First-principles data

According to PET-OMAD-S (machine-learned potential), a trigonal Pb₆S₅Se(101̄0) slab (#164) (7.4 Å film) has a surface energy of 0.43 J/m2.

At the GGA-PBEsol level, the (10-10) surface of Sn2CGe (P63mc) (10.1 Å film) shows a surface energy of 0.60 J/m2.